Computed values

According to a mean-field microkinetic model on rev-vdW-DF2 (worse than guessing on published processes), thermal ALD of W on W(110) from WO2Cl2, then Zn(C2H5)2 (doses: 10 Pa for 2 s then 100 Pa for 10 s, with 5 s purges) (remark: this model missed its lab check; saturation is unsure, as dense layers rebuild the surface; no growth of W, with solid C favoured; that may be false, as this functional puts deposition too far uphill; not yet steady) has a net growth per cycle (GPC) of W at 400 °C of 0.0098 atoms/nm².
At the PBEsol ΔSCF on r2SCAN+rVV10 geometries level, a surface Ti atom (bonded to 5 N, and to Cl of the adsorbate; 0.1 Å below the adsorbate-free surface's top heavy atom; one of 2 alike) beside intact adsorbed SiCl2 on bare TiN(100) surface (adsorption density 0.86 nm⁻²) (remark: its lab check passed, but had no case like this) shows a titanium 2p3/2 core-electron binding energy shift (ΔCEBE) from the same level in the substrate of 0.00 eV.
At the r2SCAN level, an In atom (bonded to 5 O; 2.83 Å from the defect) at interstitial H (charge -1; as a hydroxyl; nearest metals Zn at 2.4 Å, Zn at 2.5 Å, Ga at 2.5 Å, In at 2.8 Å and Ga at 3.0 Å) in a-InGaZnO (In:Ga:Zn = 2:1:3) (remark: such values missed their lab check, which had only other elements; a learned potential made the glass; metals trap two of the electrons, and in HSE06 such forms are almost never as stable as charge +1; includes a lasting rearrangement of the glass) shows a ¹¹⁵In quadrupole coupling C_Q (eQV_zz/h) of 329 MHz and an electric-field-gradient (EFG) asymmetry η of 0.35.
According to r2SCAN, an O atom (bonded to 2 In and 1 Zn; 3.60 Å from the defect) at an O vacancy (charge 0; the missing O was bonded to 4 In; nearest metals In at 2.0 Å, In at 2.1 Å, In at 2.5 Å, In at 2.7 Å and Ga at 3.4 Å) in a-InGaZnO (In:Ga:Zn = 4:1:1) (remark: not checked against measurements; a learned potential made the glass; with the core hole its sign may differ) has an initial-state O 1s core-level binding energy shift relative to the O average in the defect-free film of -0.21 eV and an O 1s BE shift (initial state only, same atom, defective minus pristine) of 0.08 eV.
At the TASK level, nitrogen vacancy near the Si3N4/GaN(1-100) interface (interface 2, 6.3 Å into GaN, 4×Ga coordination) (remark: one site in one model; the same calculation in HSE06 missed its lab check) shows an energy of the +1/0 transition level relative to the valence-band edge of GaN of 2.59 eV and an energy of the 0/-1 transition level relative to the valence-band edge of GaN of 2.67 eV.
At the PBE0-D3(BJ)/SMD//B3LYP-D4 with 12 explicit outer waters level, the aqueous-phase process [Mg(H2O)6]²⁺ + C10H12N2O8⁴⁻ → [Mg(C10H12N2O8)(H2O)]²⁻ + 5 H2O (ligand, in any protonation state: ethylenediaminetetraacetate) (remark: the same calculation in ωB97M-V/SMD missed its lab check; the method's mean absolute error on like measurements is 3.3 log units) shows a log10 K_assoc at T = 25 °C of 27.1.
According to HSE06, a pair made of a Zn atom occupying an Al lattice site and an interstitial Cu atom in α-Al2O3 (charge +1, spin 1/2, about C1 symmetry, nucleus: O with 3 Al at 1.86 to 2.07 Å, 1 Cu at 1.95 Å and 1 Zn at 2.13 Å, 1.95 Å from the atom with the most spin) has an isotropic part of the ¹⁷O hyperfine tensor of -34.8 MHz, an electron–nuclear dipolar coupling constant T for ¹⁷O (A∥ = A_iso + 2T) of -15.4 MHz, a net spin within the atom's Voronoi cell of 0.080 electrons, an atomic s spin population ρs (PAW sphere) of 0.005 electrons and a p-orbital spin population in the atom's PAW sphere of 0.070 electrons.
At the RPBE at r2SCAN's lattice level, a pair made of a Be atom occupying an Al lattice site and an interstitial H atom in aluminum arsenide AlAs (charge 0, C3v symmetry, local vibrational mode: the 2nd highest of 5, 2-fold degenerate) shows a harmonic frequency calculated in the 64-atom host supercell with one k-point of 563 cm^-1.
According to r2SCAN on PBEsol geometries, Ge on Al's site at the 1/2⟨110⟩ 60° dislocation in Al (Fm-3m) (b = 1/2⟨110⟩, ξ ∥ ⟨110⟩, (111) glide plane, defect repeated periodically every 8.5 Å along the line) (remark: this method missed its lab check) has a binding energy to the dislocation (positive = attractive) of 0.18 eV.
At the HSE06 on r2SCAN geometries level, an extra Ge atom in amorphous sp²-bonded BN (charge state q = +1, electron chemical potential at midgap, average over the cells' most stable sites) (remark: not checked against measurements; the glass is a bond-switching model; the guest binds to a flaw of the glass in some cells; the glass settled further in some cells) shows an E_sol vs. isolated Ge atom of -3.11 eV.
According to r2SCAN+rVV10, the band of the Si-O stretch of O bonded to Ru and Si (one mode per cell) at the reacting site before the step O-Ru(C5H5)* + H2O + H2O → O-Ru(OH)* + CpH + H2O (earlier: RuCp2 binds at O-H and loses Cp as CpH) on low-cristobalite SiO2(101) (single-silanol coverage: 4.9 nm⁻²) (simulation cell of 1.6 nm²) has an avg. bond length (stretching bonds) of 1.592 angstrom, a Cartesian IFC between the bonded atoms in the bond direction of 31.0 eV/Å² and a weight of the assigned motion in the band of 79 %.
At the HSE06 level, a Nb atom occupying a Zr lattice site in monoclinic ZrO2 (P2_1/c) (M_tot = 0 μ_B at q = +1, M_tot = 1 μ_B at q = 0) (remark: such energies were too low in their lab check) shows a vertical optical emission energy, conduction band to defect, charge +1 before capture of 0.56 eV and a vertical photoionisation energy for electron release from charge state 0 of 2.37 eV.
At the ωB97M-V//ωB97X-D3(BJ) level, the gas-phase dissociation CoCp(C2Me2)(CO) → CoCp(C2Me2) + CO (C2Me2: 2-butyne) (remark: not checked against measurements; the double hybrid and the other functionals disagree; a ground state's spin is unsure) shows a BDE at 0 K of 0.56 eV.
According to HSE06, a pair made of a La atom occupying a Hf lattice site and an Y atom occupying a Hf lattice site in zircon-type HfSiO4 (ground-state structure at each charge state q) (remark: the supercell may bias an open shell's anisotropy; not checked against measurements) has a slope of defect formation energy vs. (001) biaxial tensile strain, charge state +1, Fermi level at VBM of -466 meV/%, a minimum ∂E_form/∂ε over orientations, uniaxial tension along [100] with lateral relaxation, charge state +1, Fermi level at Ev of -243 meV/% and a maximum strain derivative of the defect formation energy over orientations, uniaxial tension along [100], charge state +1, Fermi level at the VBM of -201 meV/%.
According to LAK on r2SCAN geometries, a Zn atom (neighbours O at 1.92, 1.97, 2.20 and 2.48 Å; H at 1.66 Å; nearest metal Zn at 2.75 Å; 1.66 Å from the defect) at an O vacancy holding one H (charge +1; as H on metal; the missing O was bonded to 5 Zn; nearest metals Zn at 1.9 Å, Zn at 2.0 Å, Zn at 2.1 Å, Zn at 2.4 Å and Zn at 2.5 Å) in amorphous In-Zn oxide (In:Zn = 1:2) (remark: such values missed their lab check; a learned potential made the glass) has a zinc-67 quadrupolar coupling C_Q of 29.6 MHz and an electric-field-gradient (EFG) asymmetry η of 0.43.
At the HISS level, a near-interface As dangling bond backed by Al, Ga and In (one each) in an Al$_{2}$O$_{3}$ on As-terminated In$_{0.5}$Ga$_{0.5}$As(001) stack (1.0 Å into the In0.5Ga0.5As from interface 2, the lower As-terminated (001) face of In0.5Ga0.5As against Al2O3, total charge 0, reaction: As-H + NH3 → As-NH2 + H2) (remark: one path at one site in one model; an end point may not be fully relaxed; more than one step, with one saddle converged; not checked against measurements) shows a forward reaction barrier of 2.38 eV.
At the rev-vdW-DF2 level, the band of the symmetric Ge-H stretch of GeH2 bonded to Ge (one mode per cell) at the reacting site after the step Ge2H6(g) → Ge2H5* + H* (at neighbouring atoms of two dimers in one row (bare Si and bare Ge)) on silicon (001) (clean, 2x1 reconstruction) (simulation cell of 2.4 nm²) (remark: the product may have lower forms) shows a harm. freq. of 2053 cm^-1.
According to ωB97X-D3(BJ), the reactant complex of the gas-phase oxidative addition NbCp(CO)3 + CH3OH → NbH(CH3O)Cp(CO)3 (total electron spin 0) has a d(O–H) for the bond broken by the reaction of 0.96 angstrom, a Mayer bond order of the reaction's scissile O–H bond of 0.94, a d(Nb–O) for the bond formed by the reaction of 2.33 angstrom, a Mayer bond order (MBO) of the Nb–O bond created during the reaction of 0.27, a d(Nb–H) for the bond formed by the reaction of 2.85 angstrom and a Mayer bond order (MBO) of the Nb–H bond created during the reaction of 0.03.
According to RPBE//rev-vdW-DF2, the reaction Al(CH3)2Cl* → Al(CH3)2* + Cl* on Al-terminated θ-CuAl2(001) precovered with 3.8 (Cp) per nm² (A = 1.83 nm²) (remark: the barrier may be far too high, as the path may not begin at the reactant's lowest pose; the surface itself rearranges; the layer rearranges into a higher form than its reference, and a lower one may exist; the search may have missed a lower arrangement of the layer; only an estimate, as no saddle converged; it binds differently on the clean surface; the clean surface's cell may differ in width) has a coverage-induced shift of the transition-state energy from its clean-surface value, both relative to the gas phase of 1.21 eV.
According to HSE06, an O vacancy decorated with a single H in a-In-Ga-Sn-Zn-O (In:Ga:Sn:Zn = 2:1:1:2) (mean across sites) (remark: a learned potential made the glass; not checked against measurements; in r2SCAN it would probably ionise first at some sites) has a lowest Eb, metal-bound H → OH, single hop, charge +1 of 1.31 eV.
According to HSE06, Tc on C's site in C (Fd-3m) (charge +1, spin 1, about Td symmetry, nucleus: C with 4 C at 1.52 to 1.55 Å, 3.93 Å from the atom with the most spin, mean of 12 alike) has a ¹³C Fermi contact term a of 1.10 MHz, a b(¹³C) (where A∥ = a + 2b) of 0.45 MHz, a net spin within the atom's Voronoi cell of 0.003 electrons and a p-orbital spin population in the atom's PAW sphere of 0.002 electrons.
At the HSE06 ΔSCF on r2SCAN geometries level, a pair made of a Nb atom occupying a Hf lattice site and a Sc atom occupying a Hf lattice site in monoclinic HfO2 (P2_1/c) (charge 0, atom: Nb with 7 O at 1.88 to 2.28 Å, part of the defect) (remark: such values missed their lab check, which had only other elements) shows a Nb 3d core-level binding energy shift relative to substitutional Nb on the Hf site in charge state +1 of -0.29 eV.
According to HSE06, a pair made of a B atom occupying a C lattice site and a Mg atom occupying a Si lattice site in 4H-SiC (quasi-cubic (k) C and Si sites, total magnetic moment 0 μ_B for q = -1 and 1 μ_B for q = -2, metastable configuration for q = -1) (remark: such values missed their lab check) has a relaxation energy in charge state -1, from the equilibrium geometry of charge state -2 of 0.40 eV, a Huang–Rhys S of the final charge state -1 after a vertical transition at the geometry of charge state -2 of 5.7, an effective harmonic phonon energy of the q = -1 potential energy curve in the -1/-2 configuration coordinate diagram of 63 meV, a relaxation energy in charge state -2, from the equilibrium geometry of charge state -1 of 0.43 eV, a Huang–Rhys S of the final charge state -2 after a vertical transition at the geometry of charge state -1 of 5.9 and an effective harmonic phonon energy of the q = -2 potential energy curve in the -1/-2 configuration coordinate diagram of 67 meV.
At the binary-encounter-Bethe (BEB) theory on G0W0 levels//ωB97X-D3(BJ) level, gaseous Sn(OMe)2 (name: dimethoxotin) (remark: not checked against measurements) shows an energy of the electron-impact ionisation cross-section maximum of 75 eV.